Crystal  System  Method  Remark  Harmonic ν(O-H) [cm⁻¹]  Length of the O–H bond [angstrom]  net charge on H by Bader partitioning [e]
interstitial H in amorphous In-Ga-Zn-O with an In:Ga:Zn atomic ratio of 4:1:1  +1 charge, hydroxyl H on an O linked to In at 2.06, 2.15 Å, next O at 1.69 Å from H  DFT (r2SCAN)  a learned potential made the glass; this method's wavenumbers just missed their lab check  3149  0.993  0.62